Within r²SCAN+rVV10, Cs3H2I3 in P-1 is found to have a mean atoms-in-molecules (AIM) basin volume for Cs of 40.8 Å3, a mean atoms-in-molecules (AIM) basin volume for H of 8.1 Å3 and a mean atoms-in-molecules (AIM) basin volume for I of 58.2 Å3.
VMnRuAl in F-43m was studied in r²SCAN, where its mean atoms-in-molecules (AIM) basin volume for V equals 9.7 Å3, its mean atoms-in-molecules (AIM) basin volume for Mn equals 13.8 Å3, its mean atoms-in-molecules (AIM) basin volume for Ru equals 22.0 Å3 and its mean atoms-in-molecules (AIM) basin volume for Al equals 6.2 Å3.
Within r²SCAN, KAu2F7 in C2/c is found to have a mean atoms-in-molecules (AIM) basin volume for K of 20.0 Å3, a mean atoms-in-molecules (AIM) basin volume for Au of 17.8 Å3 and a mean atoms-in-molecules (AIM) basin volume for F of 15.5 Å3.
Rb2SnBr2Cl2 in I4/mmm was studied in r²SCAN+rVV10, where its mean atoms-in-molecules (AIM) basin volume for Rb equals 31.2 Å3, its mean atoms-in-molecules (AIM) basin volume for Sn equals 20.7 Å3, its mean atoms-in-molecules (AIM) basin volume for Br equals 48.6 Å3 and its mean atoms-in-molecules (AIM) basin volume for Cl equals 32.7 Å3.
ZnSi23 in Pm-3n was studied in r²SCAN, where its mean atoms-in-molecules (AIM) basin volume for Zn equals 19.0 Å3 and its mean atoms-in-molecules (AIM) basin volume for Si equals 21.3 Å3.
Within r²SCAN, Sr3AlGe2 in Pnma is found to have a mean atoms-in-molecules (AIM) basin volume for Sr of 22.8 Å3, a mean atoms-in-molecules (AIM) basin volume for Al of 21.9 Å3 and a mean atoms-in-molecules (AIM) basin volume for Ge of 46.1 Å3.
La4RuBi2 in I4/mmm was studied in r²SCAN+rVV10, where its mean atoms-in-molecules (AIM) basin volume for La equals 26.3 Å3, its mean atoms-in-molecules (AIM) basin volume for Ru equals 25.3 Å3 and its mean atoms-in-molecules (AIM) basin volume for Bi equals 52.4 Å3.
Within r²SCAN, HoMoO4Cl in C2/m is found to have a mean atoms-in-molecules (AIM) basin volume for Ho of 13.0 Å3, a mean atoms-in-molecules (AIM) basin volume for Mo of 10.9 Å3, a mean atoms-in-molecules (AIM) basin volume for O of 15.8 Å3 and a mean atoms-in-molecules (AIM) basin volume for Cl of 30.4 Å3.
C10H14CdN8O2 in P-1 was studied in r²SCAN+rVV10, where its mean atoms-in-molecules (AIM) basin volume for Cd equals 14.3 Å3, its mean atoms-in-molecules (AIM) basin volume for C equals 7.9 Å3, its mean atoms-in-molecules (AIM) basin volume for O equals 16.8 Å3, its mean atoms-in-molecules (AIM) basin volume for N equals 16.9 Å3 and its mean atoms-in-molecules (AIM) basin volume for H equals 6.2 Å3.
AgMg2GaS4 in I-42m was studied in r²SCAN, where its mean atoms-in-molecules (AIM) basin volume for Ag equals 22.8 Å3, its mean atoms-in-molecules (AIM) basin volume for Mg equals 6.3 Å3, its mean atoms-in-molecules (AIM) basin volume for Ga equals 12.4 Å3 and its mean atoms-in-molecules (AIM) basin volume for S equals 32.2 Å3.
Within r²SCAN, TlC4O2F2 in P-1 is found to have a mean atoms-in-molecules (AIM) basin volume for Tl of 28.4 Å3, a mean atoms-in-molecules (AIM) basin volume for C of 7.7 Å3, a mean atoms-in-molecules (AIM) basin volume for O of 15.8 Å3 and a mean atoms-in-molecules (AIM) basin volume for F of 15.2 Å3.
Nb2CuC in P63/mmc was studied in r²SCAN, where its mean atoms-in-molecules (AIM) basin volume for Nb equals 13.5 Å3, its mean atoms-in-molecules (AIM) basin volume for Cu equals 17.7 Å3 and its mean atoms-in-molecules (AIM) basin volume for C equals 11.1 Å3.
Within r²SCAN, CaLa2Sc in P4/mmm is found to have a mean atoms-in-molecules (AIM) basin volume for Ca of 24.9 Å3, a mean atoms-in-molecules (AIM) basin volume for La of 40.7 Å3 and a mean atoms-in-molecules (AIM) basin volume for Sc of 36.2 Å3.
Cs3Tl3CdBr8 in R-3m was studied in r²SCAN+rVV10, where its mean atoms-in-molecules (AIM) basin volume for Cs equals 39.1 Å3, its mean atoms-in-molecules (AIM) basin volume for Tl equals 34.1 Å3, its mean atoms-in-molecules (AIM) basin volume for Cd equals 17.5 Å3 and its mean atoms-in-molecules (AIM) basin volume for Br equals 40.7 Å3.
Li3TaO4 in C2/m was studied in r²SCAN, where its mean atoms-in-molecules (AIM) basin volume for Li equals 3.0 Å3, its mean atoms-in-molecules (AIM) basin volume for Ta equals 8.9 Å3 and its mean atoms-in-molecules (AIM) basin volume for O equals 14.2 Å3.
Cs2Li2SrBr6 in C2/m was studied in r²SCAN+rVV10, where its mean atoms-in-molecules (AIM) basin volume for Cs equals 41.7 Å3, its mean atoms-in-molecules (AIM) basin volume for Li equals 4.1 Å3, its mean atoms-in-molecules (AIM) basin volume for Sr equals 19.2 Å3 and its mean atoms-in-molecules (AIM) basin volume for Br equals 47.4 Å3.